## orthorhombic Eu2Rh4AsP3 (Amm2, orthorhombic)
optB86b-vdW+U results
spin polarisation in the vicinity of the Fermi level: -0.11 %
highest spin magnetic moment among all atomic sites: 6.673 μB

## orthorhombic NiPd2O4 (Cmmm, orthorhombic)
GAM results
remark: doubtful: the cell and its end members may not have kept one structure
energy relative to the composition-weighted average of Ni3O4 and Pd3O4 in their Cmmm forms: -27.40 meV per atom

## rhombohedral Sr2ScSbO6 (R-3, rhombohedral)
LC-ωPBE results
cell volume per atom: 13 A^3/atom

## tetragonal In2GeS (I-42d, tetragonal)
LDA results
maximum phonon frequency at Γ (simulation cell): 251.8 1/cm

## hexagonal SrLiSb (P-6m2, hexagonal)
GW (G0W0@r²SCAN) results
calculated band-gap energy: 1.1 eV

## rock-salt AlN, -3.6% biaxial strain parallel to (001), zero out-of-plane strain
MEAM (force field) results
ΔE vs. the undeformed cell: 53.66 meV per atom
avg. in-plane stress (+ = tension): -31.37 GPa

## orthorhombic In2AlAs2N (Imm2, orthorhombic)
r²SCAN+D4 results
D(E) averaged from about 0.2 eV below to about 0.2 eV above EF: 0.051 states/eV per atom

## tetragonal Fr2NbSeCl5 (I4mm, tetragonal), uniaxially strained by -3% along [001]
GGA-PBEsol results
frequency of the lowest Γ-point optical mode (negative values denote imaginary frequencies): 33.77 1/cm
average electronic part of the relative permittivity: 3.676
orientationally averaged refractive index in the long-wavelength limit: 1.917

## rhombohedral BeMg4SSe4 (R3m, rhombohedral)
GGA-PBEsol results
enthalpy of formation: -1.1 eV atom⁻¹

## rhombohedral ordered PbSe1.5S0.5 (R-3m, rhombohedral)
PET-OMat-S (machine-learned potential) results
bulk modulus: 25 GPa

## monoclinic Zr2GeSiO8 (C2/m, monoclinic)
r²SCAN results
frequency of the lowest Γ-point optical mode (negative values denote imaginary frequencies): 66.80 1/cm
average electronic part of the relative permittivity: 4.357
orientationally averaged refractive index in the long-wavelength limit: 2.087

## tetragonal Li2PbGeS4 (I-42m, tetragonal), uniaxially strained by +2.4% along [001]
GGA-PBEsol results
ΔE vs. the undeformed cell: 1.213 meV per atom
σ_uniaxial (tensile > 0): 0.765 GPa

## tetragonal Cu4ZnGe2 (P4/mmm, tetragonal)
r²SCAN+SOC results
D(E) averaged from about 0.2 eV below to about 0.2 eV above EF: 0.248 states/eV per atom

## Si2SnGe (Cc), -1% uniaxial strain along [001]
MS-PBEl results
ΔE vs. the undeformed cell: 1.115 meV per atom
σ_uniaxial (tensile > 0): -1.377 GPa

## Cu2GaFeTe4 (I-4)
r²SCAN results
calculated band-gap energy: 0.0 eV

## monoclinic GeSi3C3Sn (Cm, monoclinic), (010) biaxial strain, ε = -0.5%
r²SCAN results
cell volume per atom: 14 A^3/atom